Calculated properties

Task: estimate the PBEsol result for Cd3SnSe3Te (P3m1) (on the lattice of Cd3ZnSe3Te).
Answer: mean distance to the nearest neighbour 2.616 Å and mean distance from the Sn site to its 4 nearest neighbours 2.914 Å